{"formula": "Ca6Pt5Ag", "sg": "Cmmm", "xc": "PBEsol", "softest optical mode frequency at q = 0 (negative if unstable) [cm^-1]": 21.38}
{"formula": "GaAlBAs3", "sg": "Cm", "xc": "PET-OMAD-S (machine-learned potential)", "softest optical mode frequency at q = 0 (negative if unstable) [cm^-1]": 82.71}
{"formula": "VMnFeGa", "sg": "F-43m", "xc": "PBEsol", "softest optical mode frequency at q = 0 (negative if unstable) [cm^-1]": 209.9}
{"formula": "MnFe4PtNi2", "sg": "Cm", "xc": "PBEsol", "softest optical mode frequency at q = 0 (negative if unstable) [cm^-1]": 42.60}